Calculated properties

A Cl–H defect pair (Cl_C–H_i) in 4H-SiC (No. 186) (C_h site, net magnetic moment 1 μB at q = +1 and 0 μB at q = 0, not the lowest-energy form but a metastable one at q = +1) was studied in DD-r2SCAN (remark: such values missed their lab check), where its structural relaxation energy of the q = +1 state from the atomic positions of the q = 0 state equals 0.52 eV, its Huang–Rhys factor for lattice relaxation after the charge-state change 0 → +1, evaluated in charge state +1 equals 8.1, its effective vibrational quantum ħΩ at charge +1 along the generalized coordinate Q between charge states +1 and 0 equals 59 meV, its structural relaxation energy of the q = 0 state from the atomic positions of the q = +1 state equals 0.37 eV, its Huang–Rhys factor for lattice relaxation after the charge-state change +1 → 0, evaluated in charge state 0 equals 5.5 and its effective vibrational quantum ħΩ at charge 0 along the generalized coordinate Q between charge states +1 and 0 equals 58 meV.

Within DFT (PBEsol), anatase TiO2 with 1 Bi for Ti and 1 F for O in 16 formula units (lowest arrangement found, stress-free, space group Pm, the ideal anatase cell's axes a ≤ b) (remark: not checked against measurements; functionals give different space groups; includes local shifts around the defects) is found to have a mean polar displacement Δ_Ti along a of 0.011 Å, a polar displacement parallel to b averaged over titanium sites of 0.000 Å and a c component of the average Ti polar displacement of 0.006 Å.

Within LDA on r2SCAN+rVV10 geometries, a shorted capacitor of wurtzite AlN (0001) between Pd(001) electrodes (8 cation planes thick, fcc Pd strained to fit the film, abrupt single-domain model) (remark: not checked against measurements) is found to have an out-of-plane E-field in the film (negative if depolarizing) of -2.6 MV/cm.

Within rev-vdW-DF2//r2SCAN+rVV10, the reaction CH3* + H* → CH4(g) (recombinative desorption) at two bonded surface atoms (Ga-CH3 and N-H) on otherwise clean GaN(10-10), with one Mg atom in the nearest like top site that isn't bonded to the site (1.32 nm² cell) (remark: not checked against measurements) is found to have an E_rxn to fully separated products of 1.33 eV, a surface reaction energy excluding product desorption of 1.15 eV and a desorption energy of the gaseous product of 0.18 eV.

a bilayer of GaSe-type Ga2SSe (Se-Ga-Ga-S from the bottom) on SnS2 in AbC CaaC stacking (sites lettered from the bottom, anions in capitals, strained to a common lattice) was studied in rev-vdW-DF2 (remark: not checked against measurements), where its electrostatic potential step Δφ across the slab (vacuum above minus below) equals -225.7 mV.

Within r2SCAN+rVV10 on rev-vdW-DF2 geometries, an ordered monolayer of the alkyne C8H6 (R-C≡CH → RCC* + ½ H2, R = phenyl) on bare Co(0001) surface (3.81 molecules/nm², 2 per cell) (remark: not checked against measurements) is found to have a reaction energy per molecule relative to the uncoated surface and gas-phase molecules (negative = favorable) of -2.38 eV and a bare-substrate work function of 5.11 eV.

A Pt interstitial defect (Pt_i) in Zn4SeS3 (No. 215) (alloy with an ordered atomic arrangement) was studied in r2SCAN with HSE06 band edges (remark: a lower state may be missing; such peaks were too low in GaN), where its PL peak position for radiative electron capture by the +1 charge state equals 1.95 eV.

A Ga atom (bonded to 4 O; 3.48 Å from the defect) at interstitial H (charge +1; as a hydroxyl; nearest metals Ga at 2.3 Å, Ga at 2.5 Å, Ga at 2.5 Å, Ga at 2.7 Å and Zn at 2.8 Å) in a-GaZnO (Ga:Zn = 2:1) was studied in HSE06 on r2SCAN geometries (remark: such values missed their lab check; a learned potential made the glass; includes a lasting rearrangement of the glass), where its ⁷¹Ga quadrupole coupling constant (C_Q) equals -11.5 MHz.

Within RPBE on rescaled rev-vdW-DF2 geometries, outward diffusion of N at the Si-terminated IrSi(011) surface (axes b < a < c, the most weakly bound atom of an adsorbed layer of 5.1 N atoms/nm² (4 per cell), with the others left on the surface, from its most stable site 2.15 to 4.3 Å deep to that up to 2.15 Å deep) (remark: not checked against measurements; the layer reconstructs the surface, and other reconstructions may be lower; a whole plane shifted sideways, so it may depend on the slab's size) is found to have an effective barrier for the overall process, ZPE not included of 1.84 eV.

In interstitial in a-Ta40W35Si25 (inserted into the largest voids, then relaxed, average over sites) was studied in RPBE on r2SCAN geometries (remark: the same calculation in r2SCAN missed its lab check; a learned potential made the glass; some hops end in hardly any well; single hops understate the barrier to diffusion), where its smallest single-jump activation barrier equals 1.45 eV.

Within harmonic transition-state theory on r2SCAN+rVV10//rev-vdW-DF2, the reaction Al(N(CH3)2)3* → Al(N(CH3)2)2* + N(CH3)2* on Al-terminated θ-CuAl2(001) precovered with 2.2 hfac per nm² (1.83 nm² cell, hfac: hexafluoroacetylacetonate) (remark: the same calculation in rev-vdW-DF2 missed its lab check on clean surfaces' barriers; the layer has a lower arrangement that the search missed; the surface itself rearranges; the layer rearranges into a higher form than its reference, and a lower one may exist; the search may have missed a lower arrangement of the layer; may be too fast, as any rise to the separated fragments isn't counted) is found to have a log10 γ (reaction probability per gas-phase collision with the surface, no blocking by the layer, 300 °C) of -9.4.

atomic F on the Si-terminated Mo3Si(110) surface (the most weakly bound atom of an adsorbed layer of 10.3 F atoms/nm² (7 per cell), with the others left on the surface, most stable site) was studied in rev-vdW-DF2 (remark: metastable, as a structure with another adatom moved lies lower), where its largest F-induced displacement of a host atom (all F atoms in the cell combined) equals 0.38 Å and its host-lattice strain energy per cell due to all F atoms equals 1.52 eV.

the dissociation of Ni(CH3CH(CH2)NCHCHNCH(CH3)CH3)* into Ni* and CH3CH(CH2)NCHCHNCH(CH3)CH3* on Al-terminated NiAl(100) was studied in optB88-vdW//rev-vdW-DF2 (remark: this method puts whole depositions too far uphill), where its ΔE of reaction with adsorbates at infinite separation equals -0.30 eV.

Within PBEsol on rescaled r2SCAN geometries, decohesion between adjacent (110) planes in SnO2 (No. 136) (structure type: rutile, bulk interlayer distance at the cut: 0.75 Å, termination: O on each side) (remark: not checked against measurements) is found to have a relaxed cleavage energy (sum over both faces, 1×1 cell) of 2.35 J/m2, a rigid decohesion energy (sum over both surfaces, no relaxation) of 3.05 J/m2 and a σ_max of the rigid traction–separation curve (estimated at the r²SCAN peak position) of 25.1 GPa.

the reaction Al(iPr-amd)Cl2* → AlCl2* + iPr-amd* on Al/Cu-terminated η2-CuAl(001) (axes b < c < a) (iPr-amd: N,N'-diisopropylacetamidinate) was studied in harmonic transition-state theory on optB88-vdW//rev-vdW-DF2 (remark: the same calculation in rev-vdW-DF2 missed its lab check on barriers), where its log10 of the forward rate coefficient in s⁻¹ at 200 °C equals 10.5, its log10 of the forward rate coefficient in s⁻¹ at 300 °C equals 10.8, its log10 of the forward rate coefficient in s⁻¹ at 400 °C equals 11.1, its common logarithm of the rate constant of the back reaction in s⁻¹ per site, at 300 °C and unit coverages equals 9.7 and its log10 of the reactive uptake coefficient per gas-surface collision at T = 300 °C equals 0.0.

Within DLPNO-CCSD(T)/CBS//B3LYP-D4 plus ωB97M-V/SMD solvation, the aqueous cleavage of the Ge-H bond of GeH3-H by NH2O⁻ (3 further explicit waters, etchant at 1 mol/L, direct path with no adduct) (remark: this method missed its lab check; no saddle was found, so a constrained structure stands in for it) is found to have a Gibbs energy at 25 °C of transition state 1 (Ge–O formation with Ge–H scission) with respect to the infinitely separated reactants of 126.6 kJ/mol.

Within HSE06 hybrid DFT, a Cl interstitial defect (Cl_i) in zinc-blende BP (defect charge of +1) (remark: from a small supercell, whose images affect the defect strongly) is found to have a Cl–P distance to the 2nd nearest P atom of 2.35 Å and a Cl–P stretching force constant for the 2nd nearest P atom of 7.5 eV/Å².

Within r2SCAN meta-GGA, an O atom (bonded to 2 In and 1 Ga; 3.68 Å from the defect) at interstitial H (charge -1; as a hydroxyl; nearest metals Zn at 2.4 Å, In at 2.6 Å, In at 2.7 Å, In at 3.0 Å and In at 3.3 Å) in amorphous mixed oxide of indium, gallium and zinc in the atomic proportions 4:1:1 (remark: such values missed their lab check; a learned potential made the glass; metals trap two of the electrons, and in HSE06 such forms are almost never as stable as charge +1; includes a lasting rearrangement of the glass) is found to have a C_Q(¹⁷O) of 4.35 MHz and an asymmetry parameter η of the electric field gradient tensor of 0.39.

Within CCSD(T)//ωB97X-D3(BJ), the gas-phase dissociative ionization e⁻ + Htriaz → (CH3)2CHNN⁺ (as loosely held pieces) + NHiPr + 2 e⁻ (parent molecule: 1,3-diisopropyltriazene) is found to have a thermodynamic threshold energy at 0 K of 8.38 eV.

polar orthorhombic (Pca21) ZrO2 with Er on 6.25% of the cation sites and compensating vacancies on 1.56% of the O sites (biaxially strained (0%) (111) film, single Zr30Er2O63 SQS, coherent polarization reversal through the tetragonal structure) was studied in DFT (PBEsol) (remark: the same calculation in r2SCAN+rVV10 missed its lab check; real films switch at far lower fields), where its intrinsic coercive field from the maximum slope of the switching path, forward equals 7.5 MV/cm and its Ec,int from the path's maximum slope, backward direction equals 6.4 MV/cm.

the N2H4* → NH2NH* + H* step on the (10-15) facet of Ru precovered with 1.2 DMBD per nm² (1.69 nm² cell, dmbd: 2,3-dimethylbutadiene) was studied in r2SCAN+rVV10//rev-vdW-DF2 (remark: not checked against measurements), where its ΔE of reaction with adsorbates at infinite separation equals -0.61 eV.

TaAl3 (I4/mmm) (D022 structure, under a constant hydrostatic pressure of 8 GPa, in tension along [001], other stresses relaxed, stress and strain counted from the hydrostatic state) was studied in r2SCAN meta-GGA (remark: past the first instability in r2SCAN), where its d_min(Ta–Al) at peak stress (neighbor pairs of the unstrained lattice) equals 2.6 Å, its longest Ta-Al distance at maximum stress among pairs that are neighbours in the undeformed lattice equals 3.23 Å, its smallest aluminum–aluminum separation at maximum stress between atoms that were neighbours at zero strain equals 2.6 Å and its longest Al–Al bond length at peak stress (bonds as defined in the unstrained crystal) equals 3.23 Å.

Within PBEsol ΔSCF on r2SCAN geometries, an Al–Ca defect pair (Al_Ga–Ca_Ga) in wurtzite GaN (charge -1, atom: Al with 4 N at 1.83 to 1.91 Å, part of the defect) (remark: such values missed their lab check, which had only other elements) is found to have an Al 2p binding energy minus that of aluminum substituting for gallium in charge state 0 of -0.57 eV.

Within HSE06 hybrid DFT, Hf on Ga's site next to interstitial O in beta-Ga2O3 (C2/m) (charge 0, spin 1/2, on the Ga site with 6 O at a mean 2.00 Å, about C1 symmetry) (remark: this charge is never the stable one) is found to have a summed spin population Σρ(Ga) of -0.02 electrons, a summed spin population Σρ(Hf) of -0.01 electrons and a summed spin population Σρ(O) of 1.03 electrons.